First-principles data

Calculations on a surface Ta atom (bonded to H and 5 N; 0.6 Å below the adsorbate-free surface's top heavy atom; one of 3 alike) beside intact adsorbed SiH3(NiPr2) on distorted cubic TaN(100) without adsorbates (surface coverage 0.65 nm⁻²) with PBEsol ΔSCF on r²SCAN+rVV10 geometries (remark: its lab check passed, but had no case like this; the thin slab distorts; the surface is metastable, as it has a lower form; the slab is probably too thin, so it may be 0.4 eV off; at best metastable, as a reacted form is lower) yield a core-level Ta 4f7/2 binding-energy shift (relative to the substrate's own line) of -0.31 eV.
Calculations on a surface Ta atom (bonded to 6 O; 3.8 Å below the adsorbate-free surface's top heavy atom) beside intact adsorbed MoO2Cl2 on amorphous Ta<sub>2</sub>O<sub>5</sub> surface at a coverage of 4.7 OH per nm² (surface coverage 0.79 nm⁻²) with r²SCAN ΔSCF on r²SCAN+rVV10 geometries (remark: its lab check passed, but had no case like this; one small patch, and a learned potential made the glass; the surface is metastable, as it has a lower form; less sure for a transition metal in a compound) yield a core-level Ta 4f7/2 binding-energy shift (relative to the substrate's own line) of -0.11 eV, an initial-state part of the Ta 4f7/2 shift (relative to the substrate's own line) of -0.17 eV and a final-state (screening) part of the Ta 4f7/2 shift (relative to the substrate's own line) of 0.06 eV.
Calculations on a Ta atom (in C8H20N2OTa; bonded to 2 N and O, and to 2 O of the surface) of the adsorbed product of the step O-Ta(NtBu)(NEt2)2* + H2O → O-Ta(NtBu)(NEt2)(OH)* + HNEt2 (earlier: Ta(NtBu)(NEt2)3 binds at O-H and loses NEt2 as HNEt2) on hydroxylated (-111) surface of monoclinic HfO<sub>2</sub> with 2.3 terminal and 2.3 bridging OH groups per nm² (surface coverage 0.76 nm⁻²) with r²SCAN ΔSCF on r²SCAN+rVV10 geometries (remark: not checked against measurements; the product may have lower forms; less sure for a transition metal in a compound) yield a core-level Ta 4f7/2 binding-energy shift (relative to Ta bonded to 4 N in gaseous Ta(NtBu)(NEt2)3) of 1.43 eV, an initial-state part of the Ta 4f7/2 shift (relative to Ta bonded to 4 N in gaseous Ta(NtBu)(NEt2)3) of 2.25 eV and a final-state (screening) part of the Ta 4f7/2 shift (relative to Ta bonded to 4 N in gaseous Ta(NtBu)(NEt2)3) of -0.82 eV.
Calculations on a Ta atom (in C8H24N4Ta; bonded to 4 N, and to Ge of the surface) of reacted Ta(NMe2)5 (split into C8H24N4Ta (on Ge) and C2H6N (on Ge)) on bare (100)-oriented germanium surface with asymmetric dimers in a primitive (2×2) pattern (surface coverage 0.78 nm⁻²) with HSE06 ΔSCF on r²SCAN+rVV10 geometries (remark: not checked against measurements; other products may be lower; less sure, as electrons probably drifted into a level that the hole pulls down; less sure for a transition metal in a compound) yield a core-level Ta 4f7/2 binding-energy shift (relative to Ta bonded to 5 N in gaseous Ta(NMe2)5) of -0.09 eV.
With PBEsol ΔSCF on r²SCAN+rVV10 geometries, we obtain for a Ta atom (in Cl4Ta; bonded to 4 Cl, and to O and F of the surface) of reacted TaCl5 (split into Cl4Ta (on F, O and Zn) and Cl (on Zn)) on fluorinated hexagonal (wurtzite) ZnO(10-10) with a surface F density of 11.9 nm⁻² (surface coverage 0.75 nm⁻²) (remark: not checked against measurements; the surface is metastable, as it has a lower form; other products may be lower; less sure, as electrons probably drifted into a level that the hole pulls down; functionals disagree widely; less sure for a transition metal in a compound) a core-level Ta 4f7/2 binding-energy shift (relative to Ta bonded to 5 Cl in gaseous TaCl5) of -0.20 eV.
With HSE06 ΔSCF on r²SCAN+rVV10 geometries, we obtain for a Ta atom (in a molecule with no bond to the surface; bonded to 5 N) of intact adsorbed Ta(NMe2)5 on hydroxylated α-Al2O3(0001), with 15.3 bridging OH per nm² (coverage 0.73 per nm²) (remark: not checked against measurements; less sure for a transition metal in a compound) a core-level Ta 4f7/2 binding-energy shift (relative to Ta bonded to 5 N in gaseous Ta(NMe2)5) of -0.66 eV.